{"formula": "non-crystalline SiO₂ with 4.1 surface OH groups per square nanometer", "case": "reaction OH* + BuPO3H2 → O2P(OH)Bu* + H2O (BuPO3H2 = butylphosphonic acid), surface cell area 1.45 nm², p = 10 Pa", "xc": "transition-state theory on rev-vdW-DF2//r²SCAN+rVV10", "remark": "this method missed its lab check on sticking probabilities; one patch of a glass that a learned potential made; the slab has a lower form", "log10 of the net rate per site in s⁻¹, ignoring competing reactions (150 °C)": 0.1, "log10 of the net rate per site in s⁻¹, ignoring competing reactions (250 °C)": -0.1, "log10 of the net rate per site in s⁻¹, ignoring competing reactions (350 °C)": -0.8, "log10 of the net rate per site in s⁻¹, ignoring competing reactions (450 °C)": -1.3}
{"formula": "amorphous Si₃N₄ with surface densities of 4.3 NH₂ and 4.3 NH per nm²", "case": "reaction Mo(CO)6 → Mo(CO)5* + CO at a full inhibitor layer of 2,2,6,6-tetramethyl-3,5-heptanedione (enol) (bound by Hthd + NH2* → C11H19O2* + NH3; 1.7 per nm²), less one molecule per cell,, surface cell area 1.16 nm², p = 10 Pa", "xc": "transition-state theory on ωB97M-V//r²SCAN+rVV10", "remark": "not checked against measurements; its edge-sharing tetrahedra may be unusually reactive; one patch of a glass that a learned potential made; the reference layer relaxed to a lower form; the slab has a lower form; with estimated vibrations", "log10 of the net rate per site in s⁻¹, ignoring competing reactions (150 °C)": -6.6, "log10 of the net rate per site in s⁻¹, ignoring competing reactions (250 °C)": -5.4, "log10 of the net rate per site in s⁻¹, ignoring competing reactions (350 °C)": -4.6}
{"formula": "bare Cu(111)", "case": "reaction CoCp2 → Co(C5H5)* + C5H5* (CoCp2 = bis(cyclopentadienyl)cobalt) at a full inhibitor layer of aniline (bound by aniline → C6H6N* + ½ H2; 5.4 per nm²), 1.48 nm² cell, gas at 10 Pa", "xc": "transition-state theory on optB88-vdW//r²SCAN+rVV10", "remark": "not checked against measurements; a surface atom is drawn up, over an unknown barrier; from a constrained structure, not a true saddle; the final products' energy is unknown; with estimated vibrations", "log10 of the net rate per site in s⁻¹, ignoring competing reactions (150 °C)": -35.8, "log10 of the net rate per site in s⁻¹, ignoring competing reactions (250 °C)": -29.0, "log10 of the net rate per site in s⁻¹, ignoring competing reactions (350 °C)": -24.3}
{"formula": "pristine Pt(111)", "case": "reaction Ru(tmm)(CO)3 → Ru(tmm)(CO)2* + CO* (Ru(tmm)(CO)3 = tricarbonyl(trimethylenemethane)ruthenium) at a full inhibitor layer of aniline (bound by aniline → aniline*; 1.8 per nm²), less one molecule per cell,, surface cell area 1.67 nm², p = 10 Pa", "xc": "transition-state theory on r²SCAN+rVV10", "remark": "not checked against measurements; the product can fall back, so it assumes a further step that takes 1 s; with estimated vibrations", "log10 of the net rate per site in s⁻¹, ignoring competing reactions (150 °C)": 3.1, "log10 of the net rate per site in s⁻¹, ignoring competing reactions (250 °C)": 2.8, "log10 of the net rate per site in s⁻¹, ignoring competing reactions (350 °C)": 2.6}
{"formula": "H-terminated Si(100)-(2×1), one H per surface dimer atom", "case": "reaction Si-H* + SiHCl3 → Si-Cl* + SiH2Cl2, surface cell area 1.18 nm², p = 10 Pa", "xc": "transition-state theory on HSE06-D3(BJ)//r²SCAN+rVV10", "remark": "r2SCAN+rVV10 missed its lab check on sticking probabilities", "log10 of the net rate per site in s⁻¹, ignoring competing reactions (150 °C)": -13.5, "log10 of the net rate per site in s⁻¹, ignoring competing reactions (250 °C)": -10.8, "log10 of the net rate per site in s⁻¹, ignoring competing reactions (350 °C)": -9.0, "log10 of the net rate per site in s⁻¹, ignoring competing reactions (450 °C)": -7.6}
{"formula": "bare Mo(110)", "case": "reaction Si(OH)(OtBu)3 → Si(OtBu)3* + OH* (Si(OH)(OtBu)3 = tris(tert-butoxy)(hydroxy)silane), 1.12 nm² cell, gas at 10 Pa", "xc": "transition-state theory on rev-vdW-DF2//r²SCAN+rVV10", "remark": "this method missed its lab check on sticking probabilities; crowded by its periodic images; the adsorbed molecule has a nearly broken bond; the product can fall back, so it assumes a further step that takes 1 s", "log10 of the net rate per site in s⁻¹, ignoring competing reactions (150 °C)": 4.2, "log10 of the net rate per site in s⁻¹, ignoring competing reactions (250 °C)": 4.2, "log10 of the net rate per site in s⁻¹, ignoring competing reactions (350 °C)": 3.3, "log10 of the net rate per site in s⁻¹, ignoring competing reactions (450 °C)": 0.7}
{"formula": "model native oxide of Cu: Cu₂O(100), bridging OH coverage 5.6 per nm²", "case": "reaction Hf(OiPr)4 → Hf(OiPr)3* + OiPr* (with further changes of bonds; Hf(OiPr)4 = tetraisopropoxohafnium), surface cell area 1.43 nm², p = 10 Pa", "xc": "transition-state theory on HSE06-D3(BJ)//r²SCAN+rVV10", "remark": "r2SCAN+rVV10 missed its lab check on sticking probabilities; a lower path may exist; crowded by its periodic images; includes a rearrangement of the surface; other bonds change too; the product can fall back, so it assumes a further step that takes 1 s; with estimated vibrations", "log10 of the net rate per site in s⁻¹, ignoring competing reactions (150 °C)": 2.0, "log10 of the net rate per site in s⁻¹, ignoring competing reactions (250 °C)": -0.7, "log10 of the net rate per site in s⁻¹, ignoring competing reactions (350 °C)": -3.4, "log10 of the net rate per site in s⁻¹, ignoring competing reactions (450 °C)": -5.4}
{"formula": "pristine W(110)", "case": "reaction [C4H10O3P]H* + HfI4 → [C4H10O3P]HfI3* + HI at a full inhibitor layer of butylphosphonic acid (bound by BuPO3H2 → PC4H10O3* + ½ H2; 5.4 per nm²), surface cell area 1.48 nm², p = 10 Pa", "xc": "transition-state theory on rev-vdW-DF2//r²SCAN+rVV10", "remark": "not checked against measurements; from a constrained structure, not a true saddle; the final products' energy is unknown; with estimated vibrations", "log10 of the net rate per site in s⁻¹, ignoring competing reactions (150 °C)": -49.1, "log10 of the net rate per site in s⁻¹, ignoring competing reactions (250 °C)": -40.1, "log10 of the net rate per site in s⁻¹, ignoring competing reactions (350 °C)": -34.0}
{"formula": "non-crystalline Al₂O₃ with 7.2 surface OH groups per square nanometer", "case": "reaction Ru(tmm)(CO)3 → Ru(tmm)(CO)2* + CO (Ru(tmm)(CO)3 = tricarbonyl(trimethylenemethane)ruthenium), surface cell area 1.11 nm², p = 10 Pa", "xc": "transition-state theory on optB88-vdW//r²SCAN+rVV10", "remark": "r2SCAN+rVV10 missed its lab check on sticking probabilities; a lower path may exist; one patch of a glass that a learned potential made; the slab has a lower form", "log10 of the net rate per site in s⁻¹, ignoring competing reactions (150 °C)": -7.8, "log10 of the net rate per site in s⁻¹, ignoring competing reactions (250 °C)": -6.4, "log10 of the net rate per site in s⁻¹, ignoring competing reactions (350 °C)": -5.4, "log10 of the net rate per site in s⁻¹, ignoring competing reactions (450 °C)": -4.6}
{"formula": "non-crystalline HfO₂ with 6.7 surface OH groups per square nanometer", "case": "reaction O-[C3H9Si]* + Hf(NMe2)4 → O-Hf(NMe2)3* + [C3H9Si]NMe2 (Hf(NMe2)4 = tetrakis(dimethylamido)hafnium) at a full inhibitor layer of chlorotrimethylsilane (bound by SiMe3Cl + H* → SiC3H9* + HCl; 2.5 per nm²), less one molecule per cell,, surface cell area 1.19 nm², p = 10 Pa", "xc": "transition-state theory on rev-vdW-DF2//r²SCAN+rVV10", "remark": "not checked against measurements; from a constrained structure, not a true saddle; one patch of a glass that a learned potential made; other bonds change too; with estimated vibrations", "log10 of the net rate per site in s⁻¹, ignoring competing reactions (150 °C)": -10.2, "log10 of the net rate per site in s⁻¹, ignoring competing reactions (250 °C)": -9.7, "log10 of the net rate per site in s⁻¹, ignoring competing reactions (350 °C)": -9.4}
{"formula": "clean TiN(100)", "case": "reaction [C2H6N]* + Ru(EtCp)2 → EtCp* + [C2H6N]Ru(EtCp) (Ru(EtCp)2 = bis(ethylcyclopentadienyl)ruthenium) at a full inhibitor layer of bis(dimethylamino)dimethylsilane (bound by SiMe2(NMe2)2 → SiC4H12N* + C2H6N*; 1.1 per nm²), surface cell area 1.78 nm², p = 10 Pa", "xc": "transition-state theory on r²SCAN+rVV10", "remark": "not checked against measurements; from a constrained structure, not a true saddle; the final products' energy is unknown; with estimated vibrations", "log10 of the net rate per site in s⁻¹, ignoring competing reactions (150 °C)": -39.4, "log10 of the net rate per site in s⁻¹, ignoring competing reactions (250 °C)": -32.1, "log10 of the net rate per site in s⁻¹, ignoring competing reactions (350 °C)": -27.0}
{"formula": "pristine Ru(0001)", "case": "reaction RuCpEt(CO)2 → Ru(C5H5)Et(CO)* + CO* (RuCpEt(CO)2 = dicarbonyl(cyclopentadienyl)(ethyl)ruthenium) at a full inhibitor layer of aniline (bound by aniline → C6H6N* + ½ H2; 1.9 per nm²), surface cell area 1.57 nm², p = 10 Pa", "xc": "transition-state theory on optB88-vdW//r²SCAN+rVV10", "remark": "not checked against measurements; the inhibitors move aside, over an unknown barrier; the product can fall back, so it assumes a further step that takes 1 s; with estimated vibrations", "log10 of the net rate per site in s⁻¹, ignoring competing reactions (150 °C)": 3.2, "log10 of the net rate per site in s⁻¹, ignoring competing reactions (250 °C)": 1.2, "log10 of the net rate per site in s⁻¹, ignoring competing reactions (350 °C)": -1.3}
{"formula": "non-crystalline TiO₂ with 4.1 surface OH groups per square nanometer", "case": "reaction O-H* + MoCl5 → O-MoCl4* + HCl at a full inhibitor layer of 3-hexyne (bound by hexyne + H* → C6H11*; 2.7 per nm²), less one molecule per cell,, surface cell area 1.46 nm², p = 10 Pa", "xc": "transition-state theory on optB88-vdW//r²SCAN+rVV10", "remark": "not checked against measurements; an unconfirmed saddle; its electronic state is in doubt; one patch of a glass that a learned potential made; the separated products may be too high; with estimated vibrations", "log10 of the net rate per site in s⁻¹, ignoring competing reactions (250 °C)": 3.3, "log10 of the net rate per site in s⁻¹, ignoring competing reactions (400 °C)": 2.9, "log10 of the net rate per site in s⁻¹, ignoring competing reactions (550 °C)": 2.4}
{"formula": "amorphous Si2N2O with 1.7 NH2, 3.4 OH and 3.4 NH per nm²", "case": "reaction N-H* + SiH3Cl → N-SiH3* + HCl, 1.18 nm² cell, gas at 10 Pa", "xc": "transition-state theory on r²SCAN+rVV10", "remark": "this method missed its lab check on sticking probabilities; its edge-sharing tetrahedra may be unusually reactive; one patch of a glass that a learned potential made; the adsorbed by-product has given its proton to another atom; the saddle may be that of another motion; the slab has a lower form", "log10 of the net rate per site in s⁻¹, ignoring competing reactions (150 °C)": -3.3, "log10 of the net rate per site in s⁻¹, ignoring competing reactions (250 °C)": -2.8, "log10 of the net rate per site in s⁻¹, ignoring competing reactions (350 °C)": -2.4, "log10 of the net rate per site in s⁻¹, ignoring competing reactions (450 °C)": -2.1}
{"formula": "non-crystalline Ta₂O₅ with 4.7 surface OH groups per square nanometer", "case": "reaction AcOH → OAc* + H* (by O-H scission; AcOH = acetic acid), surface cell area 1.27 nm², p = 10 Pa", "xc": "transition-state theory on HSE06-D3(BJ)//r²SCAN+rVV10", "remark": "r2SCAN+rVV10 missed its lab check on sticking probabilities; one patch of a glass that a learned potential made; the product can fall back, so it assumes a further step that takes 1 s; the slab has a lower form; with estimated vibrations", "log10 of the net rate per site in s⁻¹, ignoring competing reactions (150 °C)": -4.8, "log10 of the net rate per site in s⁻¹, ignoring competing reactions (250 °C)": -4.2, "log10 of the net rate per site in s⁻¹, ignoring competing reactions (350 °C)": -5.4, "log10 of the net rate per site in s⁻¹, ignoring competing reactions (450 °C)": -6.7}